Simulation summary

## F dopant at the O site of amorphous In-Zn-O with cation ratio In:Zn = 5:1, at an O position whose bonds to In were 2.08, 2.13, 2.17 and 2.27 Å long before the defect was created
DFT-HSE06 results
remark: a learned potential made the glass; not checked against measurements; one site in one model; includes a lasting rearrangement of the glass
Fermi level, counted upwards from the conduction band minimum, at which the ion takes two electrons and parts into a neutral O vacancy and a distant ion (charge +1): 0.97 eV